Be2Zn4TeSe5 (Cm) / PET-OMAD-S+D3(BJ) (machine-learned potential) / shear modulus (Hill average): 30.83 GPa / Young's modulus (Hill average): 80.42 GPa / highest zone-centre vibration of the computed cell: 513.0 cm⁻¹ / energy of mixing from BeZn2Te3 and BeZn2Se3 in the P3m1 structure: 29.08 meV/atom / Poisson's ratio (Hill average): 0.304 / longitudinal speed of sound in a polycrystal: 4.526 km/s
CoPt2Pd2 (I4/mmm) / PET-OMat-S (machine-learned potential) / shear modulus (Hill average): 70.92 GPa / Young's modulus (Hill average): 188.4 GPa / elastic constant C11: 326.2 GPa / elastic constant C12: 95.34 GPa / elastic constant C13: 142.3 GPa / elastic constant C33: 236.8 GPa
Po2Bi2S (R-3m) / PET-MAD-S 1.6+D3(BJ) (machine-learned potential) / shear modulus (Hill average): 18.23 GPa / Young's modulus (Hill average): 46.77 GPa / elastic constant C11: 69.96 GPa / elastic constant C12: 23.89 GPa / elastic constant C13: 27.92 GPa / elastic constant C33: 37.81 GPa
ordered Mg0.25Hg0.25Zn0.5Se (I-42m) / PET-OMat-S+D3(BJ) (machine-learned potential) / shear modulus (Hill average): 19.53 GPa / Young's modulus (Hill average): 52.34 GPa / elastic constant C11: 68.23 GPa / elastic constant C12: 46.47 GPa / elastic constant C13: 47.14 GPa / elastic constant C33: 74.35 GPa
Pd7In (I4/mmm) / MACE-MPA-0 (machine-learned potential) / shear modulus (Hill average): 45.85 GPa / Young's modulus (Hill average): 124.0 GPa / elastic constant C11: 174.8 GPa / elastic constant C12: 118.1 GPa / elastic constant C13: 126.6 GPa / elastic constant C33: 167.7 GPa
Ba4SrCaO6 (C2/m) / DFT-LDA / shear modulus (Hill average): 49.38 GPa / Young's modulus (Hill average): 125.5 GPa / highest zone-centre vibration of the computed cell: 425.6 cm⁻¹ / Poisson's ratio (Hill average): 0.271 / longitudinal speed of sound in a polycrystal: 5.194 km/s / transverse speed of sound in a polycrystal: 2.912 km/s
Al2Ga4AsP5 (P1) / PET-MAD-S 1.6+D3(BJ) (machine-learned potential) / shear modulus (Hill average): 47.68 GPa / Young's modulus (Hill average): 119.4 GPa / highest zone-centre vibration of the computed cell: 437.7 cm⁻¹ / energy of mixing from Ga6AsP5 and Al6AsP5 in the R3 structure: 1.535 meV/atom / Poisson's ratio (Hill average): 0.252 / Vickers hardness (empirical estimate): 7.199 GPa
Co12CuPd3 (P-6m2) / PET-OMat-S (machine-learned potential) / shear modulus (Hill average): 78.51 GPa / Young's modulus (Hill average): 204.9 GPa / elastic constant C11: 296.9 GPa / elastic constant C12: 134.7 GPa / elastic constant C13: 99.91 GPa / elastic constant C33: 315.5 GPa
LaIr2In2 (I4/mmm) / PET-MAD-S 1.6 (machine-learned potential) / shear modulus (Hill average): 21.88 GPa / Young's modulus (Hill average): 61.64 GPa / elastic constant C11: 151.8 GPa / elastic constant C12: 77.08 GPa / elastic constant C13: 100.5 GPa / elastic constant C33: 159.4 GPa
Cu4Pd2AuSn (Amm2) / PET-MAD-S 1.6 (machine-learned potential) / shear modulus (Hill average): 38.21 GPa / Young's modulus (Hill average): 104.5 GPa / highest zone-centre vibration of the computed cell: 210.7 cm⁻¹ / energy of mixing from Cu6AuSn and Pd6AuSn in the P-6m2 structure: -55.01 meV/atom / Poisson's ratio (Hill average): 0.367 / longitudinal speed of sound in a polycrystal: 4.004 km/s
RuNi4Al5 (P4/mmm) / MACE-MPA-0 (machine-learned potential) / shear modulus (Hill average): 82.55 GPa / Young's modulus (Hill average): 213.7 GPa / elastic constant C11: 242.4 GPa / elastic constant C12: 142.1 GPa / elastic constant C13: 133.5 GPa / elastic constant C33: 254.6 GPa
ordered Ni2Sn0.5Ge0.5S4 (F-43m) / PET-OMat-S (machine-learned potential) / shear modulus (Hill average): 10.22 GPa / Young's modulus (Hill average): 29.40 GPa / highest zone-centre vibration of the computed cell: 323.0 cm⁻¹ / energy of mixing from Ni2GeS4 and Ni2SnS4 in the Fd-3m structure: 5.413 meV/atom / Poisson's ratio (Hill average): 0.439